{"formula": "ZnCl2 adsorbed on Ru(0001) with an Zn precoverage of 15.7 nm⁻²", "case": "in-plane cell area 1.02 nm²", "xc": "RPBE//rev-vdW-DF2", "remark": "the same calculation in rev-vdW-DF2 missed its lab check on clean surfaces; an adsorbed state may be short-lived", "change in adsorption energy relative to the clean surface (positive = weaker binding) [eV]": 0.67}
{"formula": "MoO2I2 on CH3/Mo(321) at a precoverage of 7.2 CH3/nm²", "case": "in-plane cell area 1.11 nm²", "xc": "optB88-vdW//rev-vdW-DF2", "remark": "the same calculation in rev-vdW-DF2 missed its lab check on clean surfaces; the layer rearranges into a higher form than its reference, and a lower one may exist; it may split as it lands; the search may have missed a lower arrangement of the layer", "change in adsorption energy relative to the clean surface (positive = weaker binding) [eV]": 3.09}
{"formula": "C2H4 adsorbed on Ir(211) precovered with 4.4 CO per nm²", "case": "1.82 nm² cell", "xc": "RPBE//rev-vdW-DF2", "remark": "the same calculation in rev-vdW-DF2 missed its lab check on clean surfaces; the clean surface's cell may differ in width", "change in adsorption energy relative to the clean surface (positive = weaker binding) [eV]": 0.43}